{"compound": "monoclinic HfO2", "system": "point defect Co_Hf, charge +1, spin 1, about C1 symmetry, nucleus: Hf with 7 O at 2.03 to 2.37 Å, 4.1 Å from the atom with the most spin", "method": "DD-PBE0 on HSE06 geometries", "remark": "hardly checked against measurements for such a metal; a lower, rearranged state exists; the ground state is unsure; the isotropic part lacks core polarization", "¹⁷⁷Hf isotropic hyperfine parameter a_iso [MHz]": -5.70, "b(¹⁷⁷Hf) in A∥ = a + 2b [MHz]": -0.35}
{"compound": "HfZrO4", "space_group": "Pc, no. 7", "system": "point defect Va_O, polar orthorhombic phase, Hf and Zr in alternate (001) planes, charge +1, spin 1/2, on the O site with 1 Hf and 2 Zr at a mean 2.11 Å, about C1 symmetry, nucleus: Hf with 6 O at 2.03 to 2.18 Å, 3.92 Å from the atom with the most spin", "method": "PBEsol on HSE06 geometries", "remark": "the isotropic part lacks core polarization", "¹⁷⁷Hf isotropic hyperfine parameter a_iso [MHz]": 94.3, "b(¹⁷⁷Hf) in A∥ = a + 2b [MHz]": 7.69}
{"compound": "HfSiO4", "space_group": "I41/amd", "system": "Si on Hf's site, charge +2, spin 1, about C1 symmetry, nucleus: Hf with 8 O at 2.05 to 2.56 Å, 4.07 Å from the atom with the most spin", "method": "DD-PBE0 on HSE06 geometries", "remark": "a lower, rearranged state exists; the isotropic part lacks core polarization", "¹⁷⁷Hf isotropic hyperfine parameter a_iso [MHz]": -8.22, "b(¹⁷⁷Hf) in A∥ = a + 2b [MHz]": 0.28}